DFT results

Within r²SCAN+rVV10, CaIrO6Sc (space group P2_1, No. 4) is found to have a net magnetic moment of 0.00 μB per atom. Within rev-vdW-DF2, ZrCl (zirconium(I) chloride) (space group R-3m, No. 166) is found to have a density of 4.79 g/cm³ and a states at Fermi level of 0.709 per eV per atom. Ba2BrCu2H5 (space group P6_3/mmc, No. 194) was studied in r²SCAN+rVV10, where its volume equals 18.3 Å³ per atom. NaLa6FeI12 (space group R-3) was studied in a test of r²SCAN+rVV10's magnetic order (no splitting calculated), where its mean altermagnetic splitting in HSE06 equals 0.000 eV. H6MgO6Sn (space group R3, No. 146) was studied in r²SCAN+U+rVV10, where its net magnetic moment equals 0.00 μB per atom. Within r²SCAN+rVV10, Cl6Cr5O9 (space group Pm, No. 6) is found to have a largest atomic moment of 2.33 μB, a magnetisation of 0.00 T and a lead of parallel spins over the best other order of -2 meV per magnetic atom. Within r²SCAN+U, Rb2Ni2F7 (space group P4/mmm) is found to have a density of 4.42 g/cm³, an energy above competing phases of 81 meV/atom and a states at Fermi level of 0.17 per eV per atom. O11Ra7Rh2 (space group I4/mmm, No. 139) was studied in GGA-PBEsol, where its net magnetic moment equals 0.00 μB per atom.